r²SCAN predicts that Nb2Si2O8(SO4) (space group Cc) has a bandgap (r2SCAN, SOC not included) of 3.72 eV. r²SCAN predicts that K2UTiO6 (space group Fm-3m) has a bandgap (r2SCAN, SOC not included) of 2.12 eV. r²SCAN gives C14H12N2O2 (space group P21/c) a bandgap (r2SCAN, SOC not included) of 2.14 eV. r²SCAN gives anti-Ruddlesden-Popper Ca4Sb2O (space group I4/mmm) a bandgap (r2SCAN, SOC not included) of 1.25 eV. r²SCAN gives AgIrS2 (space group R-3m) a bandgap (r2SCAN, SOC not included) of 1.07 eV. r²SCAN predicts that LiZnAlF6 (space group P-31c) has a bandgap (r2SCAN, SOC not included) of 6.68 eV. r²SCAN predicts that MgSe2O7 (space group P-1) has a bandgap (r2SCAN, SOC not included) of 3.96 eV. r²SCAN predicts that Cs3(HPO4)(H2PO4) (space group Cm) has a bandgap (r2SCAN, SOC not included) of 5.52 eV. r²SCAN predicts that Ca2InF7 (space group P21/c) has a bandgap (r2SCAN, SOC not included) of 6.14 eV. r²SCAN gives C8H10ClNO3 (space group P-1) a bandgap (r2SCAN, SOC not included) of 2.88 eV. r²SCAN gives Y2I3 (space group C2/m) a bandgap (r2SCAN, SOC not included) of 0.65 eV. r²SCAN gives C4H4N4O8 (space group P-1) a bandgap (r2SCAN, SOC not included) of 3.76 eV. r²SCAN predicts that Tl2Ni3S4 (space group Fmmm) has a bandgap (r2SCAN, SOC not included) of 0.59 eV. r²SCAN predicts that LiPaBr6 (space group C2) has a bandgap (r2SCAN, SOC not included) of 2.12 eV. r²SCAN predicts that KNa2Tl3F6 (space group C2/m) has a bandgap (r2SCAN, SOC not included) of 3.15 eV. r²SCAN gives FrK4Br5 (space group Immm) a bandgap (r2SCAN, SOC not included) of 4.70 eV.